First-principles data

formula, case, method, remark, reverse activation energy [eV]
bare Au(111), "reaction WF6 → WF5* + F* (dissociative adsorption), 1.16 nm² cell", r²SCAN+rVV10, this method missed its lab check on barriers; a structure isn't fully relaxed, 0.06